| formula | system | functional | remark | result |
|---|---|---|---|---|
| gaseous TaF4(OiPr) | name: tetrafluoro(isopropoxo)tantalum | ωB97X-D3(BJ) | - | ∠(F–Ta–O)_max 112 deg |
| a rearranged form of fluorinated rutile TiO2(110), with terminal F and bridging F, after adsorbing 1.7 HF per nm² | 1.15 nm² cell | rev-vdW-DF2//r2SCAN+rVV10 | a rebuilt layer, which a real surface needn't reach; sensitive to the slab's thickness | change in the vacuum level from the unmodified surface, with potentials aligned deep in the slab -0.39 eV |
| V_N near the interface of SiO2 and Si3N4, with SiO2 on top | depth 1.8 Å in a-Si3N4 from interface 1, site with 3 Si bonds, Fermi level at the a-Si3N4 valence-band maximum, referenced to N2 molecules | HISS | one site in one model; the defect moves or rebonds away from this site; not checked against measurements | E_form(q = +1) 1.74 eV; E_form(q = 0) 4.70 eV |
| zinc-blende AsB | O_As center, off-centre O configuration with q = +1, phonon–electron scattering omitted | HSE06 (partly with r2SCAN force constants) + T-matrix and Boltzmann transport | the same calculation in r2SCAN missed its lab check on dopants that give free carriers; rough, as it's largely extrapolated to long waves; from a small supercell, whose images affect the defect strongly | κ_lat(300 K) at a defect concentration of 1×10²¹ cm⁻³ 33.9 W/m-K |